Compound	Space group	System	Functional	Remark	Work function [eV]
tetragonal Ti<sub>4</sub>Pd<sub>4</sub>Zn	#139	(001) surface, 5.7 Å thick film	HSE	-	3.89
tetragonal Nb<sub>2</sub>IrSi<sub>2</sub>	#127	(100) surface, 12.2 Å thick film	r²SCAN	doubtful	4.26
monoclinic Y<sub>5</sub>TeSe<sub>5</sub>	#12	(100) surface, 12.2 Å thick film	HSE	doubtful	3.13
tetragonal Fe<sub>4</sub>Zn<sub>3</sub>	#139	(001) surface, 10.0 Å thick film	r²SCAN	doubtful	4.19
orthorhombic ScAgGa	#71	(100) surface, 4.5 Å thick film	r2SCAN+D3(BJ)-ATM	-	4.17
monoclinic NbW<sub>4</sub>S<sub>5</sub>Se<sub>5</sub>	#8	sheet, layer number N = 1	r2SCAN+D3(BJ)	doubtful	5.66
rhombohedral Y<sub>2</sub>InP	#166	(11-20) surface, 7.7 Å thick film	r2SCAN+SOC	-	3.04
tetragonal CaZn<sub>2</sub>Si<sub>2</sub>	#139	(100) surface, 4.2 Å thick film	vdW-DF3-opt2	-	3.83
RhPt8Al2	C2/m	(001) surface, 17.7 Å film	r²SCAN	-	4.84
orthorhombic Au<sub>2</sub>Ag<sub>6</sub>Sb	#71	(010) surface, 17.4 Å thick film	WC	-	3.99
orthorhombic Zr<sub>3</sub>TaN<sub>2</sub>	#63	(100) surface, 11.4 Å thick film	r²SCAN	-	3.32
orthorhombic HfMoGe	#62	(001) surface, 16.5 Å thick film	optB86b-vdW	-	4.49
orthorhombic Au<sub>6</sub>Ag<sub>2</sub>Ge	#65	(010) surface, 21.1 Å thick film	r2SCAN+SOC	-	4.92
tetragonal CaNiAsN	#129	(100) surface, 5.5 Å thick film	GGA-PBEsol	-	3.24
hexagonal Be<sub>2</sub>Ru	#194	(10-10) surface, 3.7 Å thick film	HSE	-	4.61
orthorhombic La<sub>2</sub>AgCu	#31	(010) surface, 7.5 Å thick film	HSE	-	2.37
tetragonal CaNbIr<sub>2</sub>Al	#119	(100) surface, 6.2 Å thick film	GGA-PBEsol	-	4.01
tetragonal Y<sub>5</sub>Cu<sub>4</sub>Ga	#123	(110) surface, 4.9 Å thick film	LDA	-	3.43
tetragonal Zr<sub>4</sub>TiC<sub>5</sub>	#139	(110) surface, 4.6 Å thick film	r²SCAN	-	3.09
tetragonal Ba<sub>2</sub>CaCu<sub>2</sub>ZnO<sub>6</sub>	#123	(101) surface, 3.7 Å thick film	HSE12s	-	3.74
orthorhombic TiPdAu<sub>2</sub>	#59	(100) surface, 9.4 Å thick film	rev-vdW-DF2	-	5.10
tetragonal NbCuAl	#107	(100) surface, 4.3 Å thick film	GGA-PBEsol	-	4.10
monoclinic CoPtSe<sub>4</sub>	#12	sheet, 2 monolayers	rev-vdW-DF2	-	5.58
LiGaSi	F-43m	(110) surface, 16.4 Å film	r²SCAN	doubtful	4.10
Ti<sub>2</sub>TaIr	-	(110) film, ~9 Å thick	GGA-PBEsol	-	4.29
Pt2CuGa	I4/mmm	(100) surface, 6.0 Å film	GGA-PBEsol	-	5.02
tetragonal Sc<sub>4</sub>AsTe<sub>3</sub>	#139	(100) surface, 8.5 Å thick film	HSEsol	-	3.16
trigonal PtSbSe	#156	(11-20) surface, 3.9 Å thick film	GGA-PBEsol	-	4.95
cubic TiCrIrZn	#216	(110) surface, 6.4 Å thick film	LDA	-	4.82
YIrSn	Pnma	(001) surface, 4.0 Å film	HSE12s	-	3.13
hexagonal Bi<sub>3</sub>Se<sub>3</sub>O	#176	(0001) surface, 15.1 Å thick film	r²SCAN	-	3.43
tetragonal Mn<sub>2</sub>GaGe	#107	(100) surface, 8.1 Å thick film	GGA-PBEsol	doubtful	4.25